1. AlN(0001), with three F for every four top Al atoms, Cl atom (bonded to B, and to Al of the surface; one of 2 alike) of intact adsorbed BCl3, coverage 1.00 per nm²: r2SCAN+rVV10 (remark: the slab has an unscreened polarization field; a bond of the surface opens) bond length Cl-B 1.89 Å, bond length Cl-Al (to the surface) 2.30 Å, height above the adsorbate-free surface's top heavy atom 0.5 Å